DFT results

LaFe4Al8 in I4/mmm, -0.75% biaxial strain parallel to (001); r2SCAN+rVV10 (remark: doubtful); elastic strain energy: 1.526 meV/atom; average of the two in-plane principal stresses (tension taken as positive): -2.086 GPa
SiO2 in P2_12_12_1, -1% biaxial strain parallel to (010); non-SCC DFTB (tight binding); elastic strain energy: 0.365 meV/atom; average of the two in-plane principal stresses (tension taken as positive): -0.438 GPa